Computed values

bare Cu(111), reaction triazole → C2H3N3* (with its ring open; triazole = 1,2,4-triazole), 0.88 nm² cell, gas at 10 Pa; transition-state theory on optB88-vdW//r2SCAN+rVV10 (remark: r2SCAN+rVV10 missed its lab check on sticking probabilities; with estimated vibrations); log10 of the rate constant of the reaction from the adsorbed state in s⁻¹ (250 °C): -3.1
tetragonal (P42/nmc) ZrO2 with Ga on 3.12% of the cation sites and F on 1.56% of the anion sites, stress-free, one quasi-random Zr31GaO63F cell; r2SCAN+rVV10 (remark: not checked against measurements); mean optical permittivity: 5.03
Si-Si bond cleavage in Si(SiH$_3$)F$_2$-SiH$_3$ (a cluster model of silicon) by HF in aqueous solution, no further explicit waters, etchant at 1 mol/L, direct path with no adduct; r2SCAN-D4/SMD//B3LYP-D4 (remark: this method missed its lab check; the change with temperature is unreliable); log10 of the Eyring rate per bond in s⁻¹ (80 °C, 1 mol/L of etchant): -9.4
intermetallic Al$_3$Ti (space group #139), Al_Ti-V_Ti pair, D022 structure; RPBE (remark: the same calculation in r2SCAN missed its lab check on diffusion in compounds); migration barrier (in the basal plane): 3.01 eV; activation energy of diffusion, formation plus migration (in the basal plane, stoichiometric crystal at 300 °C): 5.44 eV; migration barrier counted from the lowest metastable state on its path (in the basal plane): 2.84 eV; migration barrier (along c): 3.98 eV; activation energy of diffusion, formation plus migration (along c, stoichiometric crystal at 300 °C): 6.41 eV; migration barrier counted from the lowest metastable state on its path (along c): 3.82 eV
freestanding (100)-oriented HfO$_2$ thin film 6 cation layers thick, cut from the ferroelectric orthorhombic Pca2_1 phase, polar axis c, 1×2 cell, bare, doped with 1 Si for Hf per 51 Å² cell, dopants in the outermost cation layer; LDA on r2SCAN+rVV10 geometries (remark: the same calculation in r2SCAN+rVV10 missed its lab check; the doped film is only metastable; includes the doped film's leaving its phase with the dopants in the middle); segregation energy from the film's middle (negative if favorable): -0.374 eV per Si
aqueous oxidation of the Ge-H bond of GeH(GeH3)2-H (a cluster model of germanium) by H2O2 with HF, 3 further explicit waters, etchant at 1 mol/L, its parts already together, one-step oxidation; B3LYP-D4/C-PCM (remark: this method missed its lab check; B3LYP-D4 and ωB97M-V disagree, so the saddle may be misplaced; ωB97M-V's barriers for Ge and SiGe are far above those from measured etch rates); Gibbs energy rise at 25 °C (between the two points that set ωB97M-V's barrier): 106.7 kJ/mol
fluorinated m-HfO$_2$(-111) at a coverage of 18.3 F atoms nm⁻², Cl atom (bonded to Si, and to Hf of the surface) of intact adsorbed SiMe3Cl, coverage 0.76 per nm²; HSE06 ΔSCF on r2SCAN+rVV10 geometries (remark: not checked against measurements; the surface is metastable, as it has a lower form; a bond of the surface opens); core-level Cl 2p3/2 binding-energy shift (relative to Cl bonded to Si in gaseous SiMe3Cl): 1.56 eV
the gas-phase dissociative ionization e⁻ + WI2 → WI⁺ + I + 2 e⁻; ωB97M-V//ωB97X-D3(BJ) (remark: not checked against measurements; includes a large, rough spin-orbit shift); thermochemical threshold energy at 0 K: 10.75 eV